Relaxed structures from a DFT study of Cr at the Σ5 (210)[001] symmetric tilt grain boundary in fcc Cu

They can include metastable forms and reference structures, such as a clean host or a free molecule. Learned potentials proposed many of the starting structures, and made any amorphous part.

A slab (CrCu179, net moment 4.5 μB), relaxed in r2SCAN with the first 30 atoms held:
180
Lattice="10.727 0 0 3.5757 7.9954 0 0 0 36.25" pbc="T T F"
Cu 2.678 0.809 16.051
Cu 6.254 0.809 16.051
Cu 9.829 0.809 16.051
Cu 4.466 4.806 16.051
Cu 8.042 4.806 16.051
Cu 11.617 4.806 16.051
Cu 4.466 2.399 16.594
Cu 8.042 2.399 16.594
Cu 11.617 2.399 16.594
Cu 6.254 6.396 16.594
Cu 9.829 6.396 16.594
Cu 13.405 6.396 16.594
Cu 2.678 3.949 17.728
Cu 6.254 3.949 17.728
Cu 9.829 3.949 17.728
Cu 4.466 7.947 17.728
Cu 8.042 7.947 17.728
Cu 11.617 7.947 17.728
Cu 4.466 2.401 18.861
Cu 8.042 2.401 18.861
Cu 11.617 2.401 18.861
Cu 6.254 6.399 18.861
Cu 9.829 6.399 18.861
Cu 13.405 6.399 18.861
Cu 2.678 0.811 19.405
Cu 6.254 0.811 19.405
Cu 9.829 0.811 19.405
Cu 4.466 4.809 19.405
Cu 8.042 4.809 19.405
Cu 11.617 4.809 19.405
Cu 0.986 1.512 6.446
Cu 7.952 1.515 6.448
Cu 4.449 1.646 6.494
Cu 2.686 5.618 6.492
Cu 6.253 5.603 6.487
Cu 9.811 5.795 6.476
Cr 9.829 3.241 6.898
Cu 2.64 3.208 7.153
Cu 6.282 3.195 7.154
Cu 4.482 7.167 7.177
Cu 7.985 7.231 7.173
Cu 11.646 7.197 7.187
Cu 6.222 0.769 7.928
Cu 9.844 0.777 7.865
Cu 4.467 4.76 7.907
Cu 8.034 4.829 7.923
Cu 11.616 4.829 7.922
Cu 2.686 0.795 7.959
Cu 8.053 2.414 8.726
Cu 11.6 2.423 8.731
Cu 4.464 2.424 8.771
Cu 6.239 6.415 8.784
Cu 9.819 6.425 8.788
Cu 13.422 6.416 8.782
Cu 9.825 4.01 9.53
Cu 0.885 0.025 9.566
Cu 4.458 0.015 9.583
Cu 8.048 0.02 9.559
Cu 2.669 4.008 9.556
Cu 6.26 4.006 9.554
Cu 6.259 1.605 10.348
Cu 9.828 1.608 10.327
Cu 2.671 1.612 10.36
Cu 4.466 5.595 10.353
Cu 8.039 5.603 10.36
Cu 11.615 5.607 10.354
Cu 8.047 3.201 11.144
Cu 11.608 3.204 11.146
Cu 4.466 3.204 11.158
Cu 6.247 7.204 11.168
Cu 9.832 7.208 11.168
Cu 13.407 7.203 11.163
Cu 8.047 0.811 11.95
Cu 2.675 4.805 11.949
Cu 9.829 4.807 11.946
Cu 0.883 0.813 11.954
Cu 4.465 0.814 11.959
Cu 6.255 4.804 11.95
Cu 9.828 2.415 12.749
Cu 2.673 2.418 12.757
Cu 6.257 2.415 12.753
Cu 4.464 6.411 12.759
Cu 8.041 6.416 12.759
Cu 11.617 6.413 12.759
Cu 2.674 0.019 13.568
Cu 6.256 0.019 13.567
Cu 9.828 0.016 13.568
Cu 4.466 4.013 13.562
Cu 8.042 4.014 13.559
Cu 11.614 4.014 13.561
Cu 0.887 1.602 14.328
Cu 4.466 1.603 14.327
Cu 8.042 1.602 14.326
Cu 2.677 5.597 14.326
Cu 6.254 5.598 14.326
Cu 9.828 5.599 14.326
Cu 2.678 3.24 15.161
Cu 6.255 3.241 15.16
Cu 9.829 3.24 15.159
Cu 4.466 7.238 15.164
Cu 8.042 7.239 15.162
Cu 11.617 7.238 15.163
Cu 2.678 3.24 20.294
Cu 6.254 3.24 20.294
Cu 9.829 3.24 20.294
Cu 4.466 7.238 20.294
Cu 8.042 7.238 20.294
Cu 11.617 7.238 20.294
Cu 0.889 1.601 21.133
Cu 4.465 1.601 21.133
Cu 8.041 1.601 21.133
Cu 2.677 5.599 21.133
Cu 6.253 5.599 21.133
Cu 9.829 5.599 21.133
Cu 2.677 0.018 21.886
Cu 6.252 0.018 21.886
Cu 9.828 0.017 21.885
Cu 4.464 4.015 21.885
Cu 8.04 4.015 21.885
Cu 11.616 4.015 21.885
Cu 2.676 2.417 22.703
Cu 6.251 2.417 22.703
Cu 9.827 2.417 22.703
Cu 4.464 6.414 22.703
Cu 8.039 6.414 22.703
Cu 11.615 6.414 22.703
Cu 0.888 0.809 23.507
Cu 4.463 0.809 23.508
Cu 8.039 0.809 23.508
Cu 2.675 4.807 23.507
Cu 6.251 4.807 23.507
Cu 9.827 4.807 23.508
Cu 4.463 3.21 24.292
Cu 8.039 3.21 24.292
Cu 11.615 3.21 24.292
Cu 6.251 7.208 24.292
Cu 9.827 7.208 24.292
Cu 13.403 7.208 24.292
Cu 2.675 1.606 25.103
Cu 6.251 1.607 25.103
Cu 9.826 1.607 25.103
Cu 4.463 5.604 25.103
Cu 8.039 5.604 25.103
Cu 11.614 5.604 25.103
Cu 0.886 0.003 25.905
Cu 4.462 0.003 25.905
Cu 8.038 0.003 25.905
Cu 2.674 4.001 25.905
Cu 6.25 4.001 25.905
Cu 9.826 4.001 25.905
Cu 4.461 2.416 26.695
Cu 8.037 2.416 26.695
Cu 11.612 2.416 26.695
Cu 6.249 6.414 26.695
Cu 9.825 6.414 26.695
Cu 13.4 6.414 26.695
Cu 2.673 0.82 27.49
Cu 6.249 0.82 27.49
Cu 9.824 0.82 27.49
Cu 4.461 4.818 27.49
Cu 8.036 4.818 27.49
Cu 11.612 4.818 27.49
Cu 2.672 3.185 28.345
Cu 6.248 3.186 28.345
Cu 9.824 3.185 28.345
Cu 4.46 7.183 28.345
Cu 8.036 7.183 28.345
Cu 11.612 7.183 28.345
Cu 0.885 1.604 29.09
Cu 4.46 1.604 29.09
Cu 8.036 1.604 29.09
Cu 2.673 5.602 29.09
Cu 6.248 5.602 29.09
Cu 9.824 5.602 29.09
Cu 2.672 0.023 29.768
Cu 6.248 0.023 29.768
Cu 9.824 0.023 29.768
Cu 4.46 4.021 29.768
Cu 8.036 4.021 29.768
Cu 11.612 4.021 29.768

A slab (CrCu179, net moment 4.7 μB), relaxed in r2SCAN with the first 30 atoms held:
180
Lattice="10.727 0 0 3.5757 7.9954 0 0 0 36.25" pbc="T T F"
Cu 2.678 0.809 16.051
Cu 6.254 0.809 16.051
Cu 9.829 0.809 16.051
Cu 4.466 4.806 16.051
Cu 8.042 4.806 16.051
Cu 11.617 4.806 16.051
Cu 4.466 2.399 16.594
Cu 8.042 2.399 16.594
Cu 11.617 2.399 16.594
Cu 6.254 6.396 16.594
Cu 9.829 6.396 16.594
Cu 13.405 6.396 16.594
Cu 2.678 3.949 17.728
Cu 6.254 3.949 17.728
Cu 9.829 3.949 17.728
Cu 4.466 7.947 17.728
Cu 8.042 7.947 17.728
Cu 11.617 7.947 17.728
Cu 4.466 2.401 18.861
Cu 8.042 2.401 18.861
Cu 11.617 2.401 18.861
Cu 6.254 6.399 18.861
Cu 9.829 6.399 18.861
Cu 13.405 6.399 18.861
Cu 2.678 0.811 19.405
Cu 6.254 0.811 19.405
Cu 9.829 0.811 19.405
Cu 4.466 4.809 19.405
Cu 8.042 4.809 19.405
Cu 11.617 4.809 19.405
Cu 0.887 1.62 6.489
Cu 4.463 1.621 6.489
Cu 8.039 1.62 6.49
Cu 2.675 5.618 6.489
Cu 6.251 5.618 6.489
Cu 9.826 5.618 6.49
Cu 2.675 3.202 7.163
Cu 6.251 3.202 7.163
Cu 9.826 3.202 7.163
Cu 4.463 7.2 7.163
Cu 8.039 7.2 7.163
Cu 11.614 7.2 7.163
Cu 2.675 0.786 7.912
Cu 6.251 0.786 7.912
Cu 9.827 0.786 7.912
Cu 4.463 4.784 7.912
Cu 8.039 4.784 7.912
Cu 11.614 4.784 7.912
Cu 4.463 2.42 8.767
Cu 8.039 2.42 8.767
Cu 11.615 2.421 8.766
Cu 6.251 6.418 8.767
Cu 9.827 6.418 8.767
Cu 13.403 6.418 8.767
Cu 0.888 0.016 9.56
Cu 4.464 0.016 9.56
Cu 8.039 0.016 9.56
Cu 2.676 4.014 9.56
Cu 6.252 4.014 9.56
Cu 9.827 4.014 9.559
Cu 2.677 1.605 10.35
Cu 6.252 1.605 10.35
Cu 9.828 1.605 10.35
Cu 11.616 5.603 10.35
Cu 4.465 5.603 10.35
Cu 8.04 5.603 10.35
Cu 4.465 3.205 11.157
Cu 8.041 3.205 11.157
Cu 11.616 3.205 11.157
Cu 6.253 7.203 11.158
Cu 9.829 7.203 11.157
Cu 13.404 7.203 11.158
Cu 0.889 0.811 11.952
Cu 4.465 0.811 11.952
Cu 8.041 0.81 11.952
Cu 2.677 4.808 11.952
Cu 6.253 4.808 11.952
Cu 9.828 4.808 11.952
Cu 2.677 2.416 12.756
Cu 6.253 2.416 12.756
Cu 9.828 2.416 12.756
Cu 4.465 6.414 12.756
Cu 8.04 6.414 12.756
Cu 11.616 6.414 12.756
Cu 2.677 0.017 13.564
Cu 6.253 0.017 13.564
Cu 9.828 0.017 13.564
Cu 4.465 4.015 13.564
Cu 8.041 4.015 13.564
Cu 11.616 4.015 13.564
Cu 0.89 1.601 14.327
Cu 4.465 1.601 14.327
Cu 8.041 1.601 14.327
Cu 2.677 5.599 14.327
Cu 6.253 5.599 14.327
Cu 9.829 5.599 14.326
Cu 2.678 3.241 15.162
Cu 6.254 3.241 15.162
Cu 9.829 3.24 15.161
Cu 4.466 7.238 15.162
Cu 8.042 7.238 15.162
Cu 11.617 7.238 15.162
Cu 2.678 3.24 20.293
Cu 6.253 3.24 20.294
Cu 9.83 3.241 20.294
Cu 4.466 7.238 20.293
Cu 8.041 7.238 20.294
Cu 11.617 7.238 20.294
Cu 0.89 1.601 21.134
Cu 4.465 1.601 21.134
Cu 8.041 1.602 21.133
Cu 2.677 5.599 21.133
Cu 6.253 5.599 21.132
Cu 9.83 5.6 21.133
Cu 2.677 0.018 21.886
Cu 6.252 0.018 21.886
Cu 9.829 0.018 21.886
Cu 4.463 4.015 21.885
Cu 8.04 4.016 21.884
Cu 11.617 4.016 21.886
Cu 2.676 2.417 22.703
Cu 6.251 2.418 22.703
Cu 9.828 2.418 22.702
Cu 4.464 6.415 22.701
Cu 8.039 6.415 22.701
Cu 11.616 6.416 22.703
Cu 0.889 0.81 23.51
Cu 4.462 0.809 23.51
Cu 8.04 0.81 23.507
Cu 2.677 4.808 23.509
Cu 6.25 4.808 23.506
Cu 9.828 4.809 23.506
Cu 4.461 3.21 24.293
Cu 8.039 3.212 24.29
Cu 11.618 3.21 24.291
Cu 6.25 7.208 24.293
Cu 9.826 7.209 24.292
Cu 13.405 7.209 24.292
Cu 2.675 1.604 25.11
Cu 6.25 1.608 25.102
Cu 9.828 1.609 25.1
Cu 4.462 5.607 25.104
Cu 8.038 5.609 25.1
Cu 11.617 5.604 25.101
Cu 0.887 0.007 25.912
Cu 4.46 0.006 25.913
Cu 8.04 0.002 25.901
Cu 2.672 4 25.911
Cu 6.249 4.007 25.902
Cu 9.829 4.005 25.899
Cu 4.459 2.415 26.692
Cu 8.039 2.419 26.687
Cu 11.613 2.418 26.692
Cu 6.246 6.422 26.697
Cu 9.831 6.414 26.692
Cu 13.399 6.413 26.695
Cu 2.671 0.813 27.533
Cu 6.263 0.814 27.483
Cu 9.814 0.819 27.484
Cu 4.454 4.814 27.487
Cu 8.041 4.828 27.479
Cu 11.616 4.82 27.495
Cu 6.266 3.189 28.324
Cu 9.807 3.204 28.331
Cu 4.468 7.187 28.346
Cu 8.026 7.192 28.346
Cu 2.672 3.171 28.369
Cu 11.615 7.183 28.355
Cu 0.838 1.627 29.07
Cu 4.504 1.625 29.069
Cu 8.041 1.604 29.093
Cu 2.68 5.598 29.095
Cu 6.248 5.588 29.067
Cu 9.818 5.613 29.092
Cu 6.235 0.026 29.771
Cu 9.841 0.018 29.772
Cu 4.479 4.018 29.768
Cu 8.032 4.032 29.768
Cu 11.599 4.024 29.77
Cr 2.67 0.057 30.072

A slab (CrCu180, net moment 4.6 μB), relaxed in r2SCAN with the first 30 atoms held:
181
Lattice="10.727 0 0 3.5757 7.9954 0 0 0 36.25" pbc="T T F"
Cu 2.678 0.809 16.051
Cu 6.254 0.809 16.051
Cu 9.829 0.809 16.051
Cu 4.466 4.806 16.051
Cu 8.042 4.806 16.051
Cu 11.617 4.806 16.051
Cu 4.466 2.399 16.594
Cu 8.042 2.399 16.594
Cu 11.617 2.399 16.594
Cu 6.254 6.396 16.594
Cu 9.829 6.396 16.594
Cu 13.405 6.396 16.594
Cu 2.678 3.949 17.728
Cu 6.254 3.949 17.728
Cu 9.829 3.949 17.728
Cu 4.466 7.947 17.728
Cu 8.042 7.947 17.728
Cu 11.617 7.947 17.728
Cu 4.466 2.401 18.861
Cu 8.042 2.401 18.861
Cu 11.617 2.401 18.861
Cu 6.254 6.399 18.861
Cu 9.829 6.399 18.861
Cu 13.405 6.399 18.861
Cu 2.678 0.811 19.405
Cu 6.254 0.811 19.405
Cu 9.829 0.811 19.405
Cu 4.466 4.809 19.405
Cu 8.042 4.809 19.405
Cu 11.617 4.809 19.405
Cu 0.888 1.621 6.49
Cu 4.464 1.621 6.489
Cu 8.039 1.621 6.489
Cu 2.675 5.618 6.489
Cu 6.252 5.618 6.488
Cu 9.827 5.618 6.489
Cu 2.676 3.202 7.163
Cu 6.251 3.202 7.162
Cu 9.826 3.202 7.163
Cu 4.464 7.2 7.162
Cu 8.039 7.2 7.162
Cu 11.614 7.2 7.163
Cu 2.676 0.787 7.911
Cu 6.251 0.787 7.911
Cu 9.826 0.787 7.911
Cu 4.464 4.784 7.911
Cu 8.039 4.784 7.911
Cu 11.615 4.784 7.912
Cu 4.464 2.421 8.766
Cu 8.039 2.421 8.766
Cu 11.615 2.421 8.766
Cu 6.252 6.418 8.765
Cu 9.827 6.418 8.767
Cu 13.403 6.418 8.766
Cu 0.888 0.016 9.559
Cu 4.464 0.016 9.56
Cu 8.04 0.016 9.56
Cu 2.677 4.014 9.559
Cu 6.252 4.014 9.559
Cu 9.827 4.014 9.56
Cu 2.677 1.606 10.35
Cu 6.253 1.605 10.349
Cu 9.828 1.606 10.35
Cu 4.465 5.603 10.349
Cu 8.04 5.603 10.349
Cu 11.616 5.603 10.35
Cu 4.465 3.205 11.158
Cu 8.041 3.205 11.157
Cu 11.617 3.205 11.157
Cu 6.253 7.203 11.157
Cu 9.829 7.203 11.158
Cu 13.405 7.203 11.157
Cu 0.889 0.811 11.951
Cu 4.465 0.811 11.952
Cu 8.041 0.811 11.952
Cu 2.678 4.809 11.952
Cu 6.253 4.808 11.952
Cu 9.828 4.808 11.952
Cu 2.677 2.416 12.756
Cu 6.253 2.416 12.755
Cu 9.828 2.416 12.756
Cu 4.465 6.414 12.756
Cu 8.04 6.414 12.756
Cu 11.616 6.414 12.756
Cu 2.677 0.017 13.564
Cu 6.253 0.017 13.564
Cu 9.829 0.017 13.564
Cu 4.465 4.015 13.564
Cu 8.041 4.015 13.564
Cu 11.616 4.015 13.563
Cu 0.889 1.602 14.326
Cu 4.465 1.601 14.327
Cu 8.041 1.602 14.327
Cu 2.678 5.599 14.327
Cu 6.253 5.599 14.327
Cu 9.829 5.599 14.327
Cu 2.678 3.241 15.162
Cu 6.254 3.241 15.161
Cu 9.83 3.241 15.161
Cu 4.466 7.239 15.162
Cu 8.041 7.239 15.162
Cu 11.617 7.238 15.162
Cu 2.678 3.241 20.293
Cu 6.254 3.241 20.291
Cu 9.829 3.24 20.294
Cu 4.466 7.239 20.293
Cu 8.041 7.24 20.292
Cu 11.617 7.24 20.293
Cu 0.89 1.602 21.134
Cu 4.466 1.602 21.135
Cu 8.041 1.602 21.135
Cu 2.678 5.6 21.131
Cu 6.254 5.6 21.132
Cu 9.829 5.6 21.131
Cu 2.677 0.019 21.887
Cu 6.253 0.019 21.887
Cu 9.828 0.02 21.886
Cu 4.465 4.017 21.886
Cu 8.041 4.016 21.886
Cu 11.616 4.016 21.884
Cu 2.677 2.417 22.702
Cu 6.252 2.417 22.701
Cu 9.828 2.418 22.704
Cu 4.465 6.417 22.698
Cu 8.04 6.418 22.698
Cu 11.614 6.417 22.699
Cu 0.889 0.81 23.512
Cu 4.464 0.81 23.514
Cu 8.039 0.812 23.512
Cu 2.674 4.81 23.503
Cu 6.253 4.809 23.505
Cu 9.828 4.81 23.505
Cu 4.463 3.21 24.291
Cu 8.04 3.211 24.294
Cu 11.616 3.211 24.291
Cu 6.252 7.207 24.294
Cu 9.827 7.212 24.293
Cu 13.403 7.211 24.29
Cu 2.677 1.606 25.106
Cu 6.249 1.607 25.109
Cu 9.828 1.607 25.107
Cu 4.463 5.609 25.092
Cu 8.041 5.611 25.096
Cu 11.614 5.612 25.098
Cu 0.891 0.003 25.913
Cu 4.462 0.005 25.915
Cu 8.037 0.01 25.91
Cu 2.676 4.005 25.895
Cu 6.247 4.009 25.893
Cu 9.83 4.006 25.9
Cu 4.457 2.415 26.699
Cu 8.039 2.412 26.699
Cu 11.618 2.412 26.691
Cu 6.246 6.41 26.702
Cu 9.827 6.425 26.695
Cu 13.404 6.419 26.687
Cu 2.679 0.819 27.501
Cu 6.245 0.808 27.529
Cu 9.825 0.816 27.497
Cu 4.448 4.834 27.485
Cu 8.043 4.825 27.474
Cu 11.622 4.824 27.475
Cu 2.662 3.2 28.331
Cu 6.247 3.236 28.263
Cu 9.839 3.179 28.322
Cu 11.603 7.197 28.341
Cu 4.463 7.184 28.362
Cu 8.045 7.183 28.35
Cu 9.834 5.572 29.049
Cu 0.891 1.601 29.093
Cu 4.435 1.627 29.128
Cu 8.06 1.625 29.127
Cu 2.66 5.616 29.089
Cu 6.256 5.606 29.118
Cu 2.689 0.02 29.785
Cu 9.812 0.022 29.781
Cu 4.436 4.038 29.786
Cu 8.066 4.033 29.785
Cu 11.61 4.027 29.764
Cr 9.823 7.976 30.099
Cu 6.249 2.564 30.528

A slab (CrCu180, net moment 4.7 μB), relaxed in r2SCAN with the first 30 atoms held:
181
Lattice="10.727 0 0 3.5757 7.9954 0 0 0 36.25" pbc="T T F"
Cu 2.678 0.809 16.051
Cu 6.254 0.809 16.051
Cu 9.829 0.809 16.051
Cu 4.466 4.806 16.051
Cu 8.042 4.806 16.051
Cu 11.617 4.806 16.051
Cu 4.466 2.399 16.594
Cu 8.042 2.399 16.594
Cu 11.617 2.399 16.594
Cu 6.254 6.396 16.594
Cu 9.829 6.396 16.594
Cu 13.405 6.396 16.594
Cu 2.678 3.949 17.728
Cu 6.254 3.949 17.728
Cu 9.829 3.949 17.728
Cu 4.466 7.947 17.728
Cu 8.042 7.947 17.728
Cu 11.617 7.947 17.728
Cu 4.466 2.401 18.861
Cu 8.042 2.401 18.861
Cu 11.617 2.401 18.861
Cu 6.254 6.399 18.861
Cu 9.829 6.399 18.861
Cu 13.405 6.399 18.861
Cu 2.678 0.811 19.405
Cu 6.254 0.811 19.405
Cu 9.829 0.811 19.405
Cu 4.466 4.809 19.405
Cu 8.042 4.809 19.405
Cu 11.617 4.809 19.405
Cu 0.887 1.621 6.489
Cu 4.463 1.621 6.49
Cu 8.039 1.621 6.489
Cu 2.675 5.619 6.49
Cu 6.251 5.618 6.49
Cu 9.827 5.618 6.489
Cu 2.675 3.202 7.163
Cu 6.252 3.202 7.163
Cu 9.827 3.202 7.162
Cu 4.463 7.2 7.163
Cu 8.039 7.2 7.163
Cu 11.614 7.2 7.163
Cu 2.675 0.787 7.912
Cu 6.252 0.787 7.912
Cu 9.827 0.787 7.911
Cu 4.463 4.785 7.912
Cu 8.039 4.784 7.911
Cu 11.614 4.785 7.911
Cu 4.464 2.421 8.767
Cu 8.04 2.421 8.767
Cu 11.614 2.421 8.767
Cu 6.251 6.419 8.767
Cu 9.827 6.418 8.766
Cu 13.402 6.419 8.767
Cu 0.888 0.017 9.56
Cu 4.464 0.017 9.559
Cu 8.04 0.017 9.56
Cu 2.676 4.014 9.56
Cu 6.252 4.014 9.56
Cu 9.827 4.014 9.56
Cu 6.253 1.606 10.35
Cu 9.828 1.606 10.349
Cu 8.041 5.603 10.35
Cu 11.616 5.603 10.35
Cu 2.677 1.606 10.35
Cu 4.465 5.603 10.35
Cu 4.465 3.205 11.157
Cu 8.041 3.205 11.158
Cu 11.616 3.205 11.158
Cu 6.253 7.203 11.157
Cu 9.829 7.203 11.157
Cu 13.404 7.203 11.158
Cu 0.889 0.811 11.952
Cu 4.465 0.811 11.951
Cu 8.041 0.811 11.952
Cu 2.677 4.808 11.952
Cu 6.253 4.809 11.952
Cu 9.828 4.808 11.952
Cu 2.677 2.416 12.756
Cu 6.253 2.416 12.756
Cu 9.828 2.416 12.755
Cu 4.465 6.414 12.757
Cu 8.041 6.414 12.756
Cu 11.616 6.414 12.756
Cu 2.677 0.017 13.564
Cu 6.253 0.017 13.564
Cu 9.828 0.017 13.564
Cu 4.465 4.015 13.564
Cu 8.041 4.015 13.564
Cu 11.616 4.015 13.564
Cu 0.889 1.601 14.327
Cu 4.465 1.602 14.326
Cu 8.041 1.601 14.327
Cu 2.677 5.599 14.327
Cu 6.253 5.599 14.327
Cu 9.829 5.599 14.327
Cu 2.678 3.24 15.162
Cu 6.254 3.241 15.162
Cu 9.83 3.24 15.161
Cu 4.466 7.238 15.162
Cu 8.042 7.239 15.162
Cu 11.617 7.238 15.162
Cu 2.678 3.24 20.293
Cu 6.254 3.241 20.293
Cu 9.829 3.242 20.291
Cu 4.466 7.239 20.293
Cu 8.042 7.239 20.293
Cu 11.617 7.239 20.293
Cu 0.889 1.601 21.134
Cu 4.466 1.602 21.133
Cu 8.041 1.601 21.134
Cu 2.677 5.599 21.131
Cu 6.254 5.6 21.132
Cu 9.829 5.599 21.133
Cu 2.677 0.019 21.886
Cu 6.253 0.018 21.889
Cu 9.827 0.018 21.887
Cu 4.464 4.016 21.884
Cu 8.041 4.016 21.886
Cu 11.616 4.015 21.886
Cu 2.676 2.417 22.702
Cu 6.253 2.418 22.702
Cu 9.827 2.417 22.698
Cu 4.463 6.416 22.7
Cu 8.041 6.416 22.7
Cu 11.615 6.415 22.7
Cu 0.887 0.81 23.509
Cu 4.465 0.809 23.51
Cu 8.038 0.809 23.511
Cu 2.675 4.809 23.505
Cu 6.251 4.809 23.505
Cu 9.828 4.807 23.508
Cu 4.464 3.211 24.288
Cu 8.04 3.21 24.293
Cu 11.615 3.209 24.293
Cu 6.252 7.208 24.29
Cu 9.828 7.205 24.297
Cu 13.401 7.209 24.295
Cu 2.675 1.607 25.103
Cu 6.253 1.606 25.104
Cu 9.825 1.609 25.1
Cu 4.461 5.609 25.099
Cu 8.041 5.606 25.096
Cu 11.615 5.607 25.099
Cu 0.888 0.009 25.906
Cu 8.034 0.002 25.913
Cu 2.677 4.005 25.898
Cu 6.248 4.004 25.897
Cu 9.827 4.002 25.907
Cu 8.042 7.994 25.907
Cu 4.463 2.412 26.685
Cu 8.033 2.415 26.701
Cu 11.616 2.415 26.701
Cu 6.25 6.416 26.689
Cu 9.825 6.404 26.713
Cu 13.401 6.423 26.699
Cu 2.679 0.818 27.49
Cu 6.249 0.813 27.494
Cu 9.82 0.823 27.486
Cu 4.462 4.824 27.482
Cu 8.028 4.824 27.481
Cu 11.622 4.826 27.483
Cu 2.69 3.188 28.325
Cu 6.233 3.187 28.325
Cu 9.824 3.214 28.316
Cu 4.462 7.199 28.339
Cu 8.039 7.172 28.354
Cu 11.609 7.176 28.359
Cu 0.914 1.607 29.121
Cu 4.463 1.599 29.087
Cu 8.008 1.601 29.122
Cu 2.69 5.613 29.082
Cu 6.233 5.61 29.083
Cu 9.824 5.581 29.138
Cu 2.681 0.018 29.777
Cu 6.239 0.012 29.782
Cu 9.826 0.03 29.79
Cu 4.46 4.021 29.765
Cu 7.988 4.024 29.775
Cu 11.661 4.027 29.776
Cr 9.824 2.472 30.8
